First-principles data

ferroelectric LiNbO3 in R3c by vdW-DF2 => highest Γ-point phonon frequency of the simulation cell 828.0 cm⁻¹
MoSSe, sheet, under +1% of biaxial strain in its plane by r2SCAN (remark: doubtful) => E_vac − E_VBM 5.49 eV
Sb2 Te3 in R-3m, No. 166, sheet, 3L by r2SCAN+D3(BJ) => E_vac − E_VBM 4.57 eV
TaMoN (tantalum molybdenum nitride) in P4/nmm, No. 129, neutral tantalum vacancy, 24-site supercell by PBE => mean outward relaxation of the nearest neighbours around the defect 0.078 Å, maximum atomic displacement in the host lattice 0.100 Å
K5SrCaP3 (potassium strontium calcium phosphide) in I-4m2, No. 119 by PBEsol => ΔHf -0.59 eV atom⁻¹
SnO2 (tin oxide) in I-4, No. 82, (100) surface plane, 10.0 Å thick film by r2SCAN => electron affinity χ 6.06 eV [measured: SnO2 (P42/mnm): electron affinity = 4.8 eV]
MgO (magnesium oxide) in P4/mmm, No. 123 by rev-vdW-DF2 => highest Γ-point phonon frequency of the simulation cell 650.2 cm⁻¹
L10 CoPt in P4/mmm, (110) surface, 9.5 Å film by r2SCAN => total magnetic moment per atom 1.26 μB per atom
CsCu4As3 (cesium copper arsenide) in P4/mmm, No. 123 by PBE => near-Fermi-level density of states (DOS, window half-width ≈ 0.4 eV) 0.510 states/eV per atom
InAl2As3 (indium aluminum arsenide) in P3m1, No. 156, neutral aluminum vacancy (site 2 of 2), 24-site supercell by LDA (remark: doubtful: the moment doesn't fit the electron count, so bands are partly filled on this k-mesh) => total spin magnetic moment of the cell 0.658 μB, largest local magnetic moment (spin contribution) 0.038 μB
LiAuSn2 intermetallic in P-3m1, No. 164, cadmium-for-lithium substitution, 1/9 substitution by LAK => near-Fermi-level density of states (DOS, window half-width ≈ 0.4 eV) 0.322 states/eV per atom
InGa2Al2As5 in R3m by MS2 (remark: doubtful: it includes the strain energy of another functional's geometry) => ΔHf -0.41 eV atom⁻¹